rev-vdW-DF2 run on the sublimation Nb2(OiPr)8(OMe)2(s) → Nb2(OiPr)8(OMe)2(g), molecular crystal, space group P-1, 1 formula unit per primitive cell, hypothetical packing copied from the Ta analogue (remark: this method missed its lab check on differences between like compounds; probably too high, as the crystal has no thermal expansion or disorder; a very soft mode may overstate the entropy and pressure) finished: sublimation entropy at 298 K and 1 bar = 269 J/(mol K)